Computed values

orthorhombic AlCrS3 [Cmc2_1, orthorhombic]
functional: LDA
remark: doubtful: it includes the strain energy of another functional's geometry
ΔEf: -1.06 eV/atom

orthorhombic CuMo3Ti4 [Pmmm, orthorhombic]
functional: MACE-MPA-0 (machine-learned potential)
ΔEf: -0.09 eV/atom

Pt4GaAl3 [P4/mmm]
functional: HSE06
remark: doubtful: it includes the strain energy of another functional's geometry
ΔEf: -0.98 eV/atom

orthorhombic ordered HfSi0.5Ge0.5 [Pmn2_1, orthorhombic]
functional: GGA-PBEsol
ΔEf: -0.80 eV/atom